DFT results

* Ta₄Ni₇Ir in C2/m, monoclinic: PBEsol longitudinal wave speed c_L in a polycrystal 5.014 km s⁻¹, v_t (polycrystal) 2.445 km s⁻¹, elastic-constant Debye temperature T_D 347.6 K
* La4Pd3PtBi4 in P-43m: r2SCAN longitudinal wave speed c_L in a polycrystal 3.606 km s⁻¹, v_t (polycrystal) 1.910 km s⁻¹, elastic-constant Debye temperature T_D 210.1 K
* In₄Ga₂AsP₃Sb₂ in P1, triclinic: PET-OMAD-S (machine-learned potential) longitudinal wave speed c_L in a polycrystal 4.163 km s⁻¹, v_t (polycrystal) 2.229 km s⁻¹, elastic-constant Debye temperature T_D 248.2 K
* BaSr₂Pb₃Se₄S₂ in C2, monoclinic: PBEsol longitudinal wave speed c_L in a polycrystal 3.712 km s⁻¹, v_t (polycrystal) 2.081 km s⁻¹, elastic-constant Debye temperature T_D 224.2 K
* TaRuFeZn in F4̄3m, cubic: SevenNet-l3i5 (machine-learned potential) longitudinal wave speed c_L in a polycrystal 4.931 km s⁻¹, v_t (polycrystal) 1.931 km s⁻¹, elastic-constant Debye temperature T_D 270.1 K
* MgRhZn in Imma, orthorhombic: PBEsol longitudinal wave speed c_L in a polycrystal 5.378 km s⁻¹, v_t (polycrystal) 2.900 km s⁻¹, elastic-constant Debye temperature T_D 387.0 K
* Ru₇Cu in Fm3̄m, cubic: PBEsol longitudinal wave speed c_L in a polycrystal 6.640 km s⁻¹, v_t (polycrystal) 3.686 km s⁻¹, elastic-constant Debye temperature T_D 517.1 K
* Be2Zn2TeS3 in Cm: PBEsol longitudinal wave speed c_L in a polycrystal 5.591 km s⁻¹, v_t (polycrystal) 3.143 km s⁻¹, elastic-constant Debye temperature T_D 394.3 K
* Hf₂Ti₂CN in Cmmm, orthorhombic: PBEsol longitudinal wave speed c_L in a polycrystal 6.145 km s⁻¹, v_t (polycrystal) 3.539 km s⁻¹, elastic-constant Debye temperature T_D 485.9 K
* Be₃CdSe₂Te₂ in C2, monoclinic: r2SCAN longitudinal wave speed c_L in a polycrystal 4.580 km s⁻¹, v_t (polycrystal) 2.599 km s⁻¹, elastic-constant Debye temperature T_D 305.1 K
* ZrAgGa in F4̄3m, cubic: PET-OMat-S (machine-learned potential) longitudinal wave speed c_L in a polycrystal 4.525 km s⁻¹, v_t (polycrystal) 2.236 km s⁻¹, elastic-constant Debye temperature T_D 271.9 K
* NbWRuC₃ in Cm, monoclinic: PBEsol longitudinal wave speed c_L in a polycrystal 7.658 km s⁻¹, v_t (polycrystal) 4.477 km s⁻¹, elastic-constant Debye temperature T_D 678.8 K
* YLuSi₂O₇ in C2, monoclinic: PBEsol longitudinal wave speed c_L in a polycrystal 6.720 km s⁻¹, v_t (polycrystal) 3.489 km s⁻¹, elastic-constant Debye temperature T_D 498.1 K
* MgLa₃N in Pm3̄m, cubic: MACE-MPA-0 (machine-learned potential) longitudinal wave speed c_L in a polycrystal 3.848 km s⁻¹, v_t (polycrystal) 2.127 km s⁻¹, elastic-constant Debye temperature T_D 233.5 K
* SrCu₄In in F4̄3m, cubic: SevenNet-0 (machine-learned potential) longitudinal wave speed c_L in a polycrystal 3.687 km s⁻¹, v_t (polycrystal) 1.480 km s⁻¹, elastic-constant Debye temperature T_D 194.2 K
* Tl₃VSe₃S in R3m, rhombohedral: PBEsol longitudinal wave speed c_L in a polycrystal 2.344 km s⁻¹, v_t (polycrystal) 1.097 km s⁻¹, elastic-constant Debye temperature T_D 121.8 K